Computed values

PdFe₂CoNi (P4mm, no. 99) | DFT-PBEsol | mean atomic volume: 11.7 Å³ per atom
Ag₂GeSTe₂ (Cmc2₁, no. 36), [100] axis strained uniaxially by +0.8% | DFT-r2SCAN | mean atomic volume: 28.0 Å³ per atom
H₄Hg₂N₂BrCl (Pmm2, no. 25) | DFT-PBEsol | mean atomic volume: 15.5 Å³ per atom
LaCu₂Ga (P6₃/mmc, no. 194) | DFT-r2SCAN | mean atomic volume: 19.5 Å³ per atom
TiAu5As (P4/mmm) | DFT-r2SCAN | mean atomic volume: 18.6 Å³ per atom
Sr₂SnIrO₆ (C2/m, no. 12) | DFT-r2SCAN | mean atomic volume: 12.8 Å³ per atom
LaPS (Pnma), -1.5% uniaxial strain along [100] | PET-MAD-S 1.6 (machine-learned potential) | mean atomic volume: 23.5 Å³ per atom
Ni₃Ag₂Cu₂ (I4mm, no. 107) | SevenNet-l3i5 (machine-learned potential) | mean atomic volume: 13.3 Å³ per atom